* Ta2MoPt (Fm-3m): r2SCAN meta-GGA formation energy from the elements -0.30 eV/atom
* AgIn2AlF6 (Fm-3m): HISS electron band mass 0.51 mₑ
* rock salt indium(III) phosphide: DFT (PBEsol) length of lattice vector a 5.456 Å, crystal density 5.962 g/cc, average nearest-neighbor distance ⟨dNN⟩ 2.728 Å; vs expt.: InP (F-43m): density 4.787 g/cm³ (300 K)
* AuIn2Ag2Sb (R-3m): DFT (PBEsol) crystal density 9.184 g/cc, average nearest-neighbor distance ⟨dNN⟩ 2.809 Å, length of lattice vector a 4.456 Å, cell length c 24.10 Å, mean first-shell distance ⟨R⟩ for the Ag site 2.826 Å
* CaCdF4 (I41/amd): PBEsol+D3(BJ) formation energy from the elements -3.09 eV/atom
* MnAgGa (P63/mmc): PET-OMat-S (machine-learned potential) formation energy from the elements 0.08 eV/atom
* Rb2NbF4 (I4/mmm): r2SCAN-L formation energy from the elements -2.40 eV/atom
* Lu2BiTe (R-3m): DFT (PBEsol) bulk modulus K 66 GPa
* YZrPb (P4/nmm): PET-MAD-S 1.6 (machine-learned potential) cell volume per atom 27.1 Å³ per atom
* Sn2PbSiO8 (C2/m): r2SCAN meta-GGA electron band mass 0.22 mₑ
* CaPtAl (P-62m): HSE06 hybrid DFT bulk modulus K 89 GPa
* cubic double perovskite Sr2MnWO6 (Fm-3m): PBEsol+U+SOC total magnetic moment per atom 0.50 μB/atom
* LaYCN2O2 (P3m1): DFT (PBEsol) formation energy from the elements -2.18 eV/atom
* FeCu4S4 (I-42m): r2SCAN+rVV10 cell volume per atom 16.4 Å³ per atom
* CdMg2Zn2STe4 (Cm): r2SCAN+rVV10 cell volume per atom 29.3 Å³ per atom
* PtPdAl2 (Fm-3m): TM cell volume per atom 14.2 Å³ per atom